Within HSE12, a film, in (100) orientation, of intermetallic ScHfSn (approximately 8 Å in thickness, {110}-oriented with respect to the parent tetragonal axes) is found to have a WF of 3.86 eV. A (010)-oriented surface of hafnium titanium nitride (HfTiN2) (Pmmn) (8.7 Å thick film) was studied in DFT (PBEsol), where its WF equals 2.46 eV. Within HISS, an intermetallic FePt5Zn4(110) slab (P4/mmm) (6.0 Å thick film) is found to have a WF of 4.74 eV. Within DFT (PBEsol), a substitutional As impurity at the Se site (next to 1 Mo and 2 Ti) in a sheet of titanium molybdenum selenide (TiMoSe4) (12.5% As doping) (remark: doubtful) is found to have a WF of 5.44 eV. an intermetallic HfTiPd4Al2(11-20) slab (P-6m2) (10.6 Å thick film) was studied in hybrid DFT (HSE06), where its WF equals 4.42 eV. Within hybrid DFT (HSE06), an intermetallic CoPd4Al5(110) slab (P4/mmm) (8.5 Å thick film) (remark: doubtful) is found to have a WF of 4.80 eV. A freestanding sheet of MoS2Se2Ta (P2/m) (1-layer slab) was studied in r2SCAN+D3(BJ) (remark: doubtful), where its WF equals 5.97 eV. The (11-20) surface of Sc4PtCu2Al (R-3m) (6.9 Å film) was studied in hybrid DFT (HSE06), where its WF equals 3.70 eV.